Computed values

Na3ClBr2 in P-3m1, No. 164 was studied in DFT-HSE06, where its lowest Γ-point phonon frequency excluding acoustic modes (imaginary reported as negative) equals 59.00 cm-1. cubic trivanadium silicide was studied in PET-MAD-S 1.6 (machine-learned potential), where its lowest Γ-point phonon frequency excluding acoustic modes (imaginary reported as negative) equals 171.5 cm-1.